At the DFT (r2SCAN) level, an O atom (bonded to 2 In and 1 Ga; 3.35 Å from the defect) at an O vacancy holding one H (charge -1; as H on metal; the missing O was bonded to 2 In, 1 Ga and 1 Zn; nearest metals In at 2.1 Å, Ga at 2.1 Å, Zn at 2.2 Å, In at 2.3 Å and Zn at 3.3 Å) in amorphous InGaZnO4 (remark: such values missed their lab check; a learned potential made the glass; it may ionize in a larger cell; metals trap two of the electrons, and in HSE06 such forms are almost never as stable as charge +1) shows a quadrupole coupling C_Q of ¹⁷O of 3.83 MHz and a field-gradient asymmetry η of 0.79.